r2SCANh run on orthorhombic CSi₁₁ (Pmm2) (remark: doubtful) finished: calculated smallest direct gap = 0.379 eV
DFT-LDA run on ZrTi2VN4 (R3m) finished: density of states within about 0.2 eV of the Fermi level = 0.500 states/eV per atom
HSE06 hybrid DFT run on orthorhombic ordered ZrIn₀.₅Al₀.₅ (Cmmm) finished: calculated band gap = 0.0 eV
DFT-LDA run on monoclinic GePSbZn (Cc) finished: electron effective mass = 0.03 electron masses